{"formula": "rhombohedral Sc6BiO12", "sg": "R-3, no. 148", "case": "neutral native Bi interstitial, 38-atom supercell, elemental reference states", "xc": "rev-vdW-DF2", "remark": "doubtful: it includes the strain energy of another functional's geometry", "formation energy [eV]": 0.63}